First-principles data

amorphous 2:3:1 indium-gallium-zinc oxide, O atom (bonded to 3 Ga; 3.72 Å from the defect) at interstitial H (charge +1; as a hydroxyl; nearest metals Ga at 2.4 Å, Ga at 2.6 Å, In at 2.7 Å, Ga at 2.8 Å and Ga at 3.0 Å) | HSE06 on r2SCAN geometries (remark: such values missed their lab check; a learned potential made the glass) | ¹⁷O quadrupolar coupling constant C_Q 5.70 MHz
amorphous In-Ga oxide (In:Ga = 1:5), O atom (bonded to 1 In and 2 Ga; 3.97 Å from the defect) at interstitial H (charge +1; as a hydroxyl; nearest metals Ga at 2.4 Å, Ga at 2.6 Å, Ga at 2.9 Å, Ga at 2.9 Å and In at 3.1 Å) | HSE06 on r2SCAN geometries (remark: such values missed their lab check; a learned potential made the glass; includes a lasting rearrangement of the glass) | ¹⁷O quadrupolar coupling constant C_Q 5.60 MHz
amorphous Ga-Zn-O with Ga:Zn = 5:1, O atom (bonded to 3 Ga; 3.71 Å from the defect) at interstitial H (charge -1; as H on metal; nearest metals Ga at 1.6 Å, Ga at 2.3 Å, Ga at 2.8 Å, Ga at 2.9 Å and Zn at 3.0 Å) | r2SCAN (remark: such values missed their lab check; a learned potential made the glass; usually not the lowest form at this charge) | ¹⁷O quadrupolar coupling constant C_Q 6.13 MHz | quadrupole asymmetry parameter η 0.54
amorphous 1:2:1 indium-gallium-zinc oxide, O atom (bonded to 1 In, 1 Ga and 1 Zn; 2.70 Å from the defect) at an O vacancy (charge +2; the missing O was bonded to 1 In and 2 Ga; nearest metals In at 2.4 Å, Ga at 2.4 Å, Zn at 2.7 Å, Zn at 2.8 Å and Zn at 3.0 Å) | r2SCAN (remark: such values missed their lab check; a learned potential made the glass) | ¹⁷O quadrupolar coupling constant C_Q 4.95 MHz | quadrupole asymmetry parameter η 0.56
amorphous 1:4:1 indium-gallium-zinc oxide, O atom (bonded to 1 In and 2 Ga; 3.20 Å from the defect) at an O vacancy (charge +2; the missing O was bonded to 3 Ga; nearest metals Ga at 2.4 Å, Ga at 2.8 Å, Ga at 2.9 Å, Ga at 3.2 Å and Ga at 3.3 Å) | HSE06 on r2SCAN geometries (remark: such values missed their lab check; a learned potential made the glass; includes a lasting rearrangement of the glass) | ¹⁷O quadrupolar coupling constant C_Q 5.42 MHz
amorphous Ga-Zn-O with Ga:Zn = 2:1, O atom (bonded to 2 Ga and 1 Zn; 3.27 Å from the defect) at an O vacancy (charge 0; the missing O was bonded to 2 Ga and 1 Zn; nearest metals Ga at 1.5 Å, Ga at 1.6 Å, Zn at 2.4 Å, Zn at 3.1 Å and Ga at 3.2 Å) | LAK on r2SCAN geometries (remark: such values missed their lab check; a learned potential made the glass) | ¹⁷O quadrupolar coupling constant C_Q 4.65 MHz
amorphous In-Ga-O with In:Ga = 1:2, O atom (of a hydroxyl; neighbours Ga at 1.89 Å (which has 5 O), Ga at 1.94 Å (4 O); H at 0.984 Å; 0.98 Å from the defect) at an O vacancy holding two H (charge +2; as one H on metal and a hydroxyl; the missing O was bonded to 3 Ga; nearest metals Ga at 2.0 Å, Ga at 2.1 Å, Ga at 2.3 Å, Ga at 2.8 Å and Ga at 3.1 Å) | LAK on r2SCAN geometries (remark: such values missed their lab check; a learned potential made the glass) | ¹⁷O quadrupolar coupling constant C_Q 7.04 MHz | quadrupole asymmetry parameter η 0.61
amorphous 3:2:1 indium-gallium-zinc oxide, O atom (bonded to 3 In at 2.03 to 2.12 Å), no defects, quench #6 | LAK on r2SCAN geometries (remark: such values missed their lab check; a learned potential made the glass; the sign means little, as η is near 1) | ¹⁷O quadrupolar coupling constant C_Q -4.48 MHz